With HISS, we obtain for ScTa11Nb20C16 (P3m1) a DOS within ~0.4 eV of EF of 0.215 states/eV per atom. With HSE06, we obtain for tetragonal Hf₂IrSi₂ (P4/mbm) a calculated electronic band gap of 0.00 eV. Calculations on a sheet of NaTaOCl4 with r2SCAN yield a cell parameter a of 3.848 Å, a b-axis lattice constant of 6.856 Å and a thickness between the outermost atoms of 3.671 Å. Calculations on the (001) face of orthorhombic Ru₂Ni (Cmcm) (t_film = 6.3 Å) with HSE06 yield a DOS within ~0.2 eV of EF of 0.794 states/eV per atom.